Calculated properties

When Ba4GeSiAs8 (space group I-4, no. 82) is calculated with r²SCAN+rVV10, the bulk modulus is 46 GPa.
We ran r²SCAN+rVV10 on Al6TcSi16SeO48 (space group P1, no. 1) and found that its bulk modulus is 58 GPa.
When Zr3Sn (space group Pm-3m) is calculated with r²SCAN, the bulk modulus is 105 GPa.
We ran r²SCAN on La2RuVO6 (space group P21/c, no. 14) and found that its bulk modulus is 193 GPa.
When BaTaSe3 (space group P63/mmc) is calculated with r²SCAN, the bulk modulus is 48 GPa.
When Tl2Si2O7 (space group C2/m, no. 12) is calculated with r²SCAN, the bulk modulus is 142 GPa.
We ran r²SCAN+rVV10 on Rh2BiSb (space group P21/m, no. 11) and found that its bulk modulus is 137 GPa.
When Nb5Au2 (space group I4/mmm, no. 139) is calculated with r²SCAN, the bulk modulus is 182 GPa.
When Pt3Sn (space group P63/mmc, no. 194) is calculated with r²SCAN, the bulk modulus is 221 GPa.
We ran r²SCAN on AcPbGe (space group Cmcm, no. 63) and found that its bulk modulus is 54 GPa.
When Co3Ni2Ga (space group C2/m) is calculated with r²SCAN, the bulk modulus is 200 GPa.
We ran r²SCAN+rVV10 on Nb3V (space group Fm-3m, no. 225) and found that its bulk modulus is 160 GPa.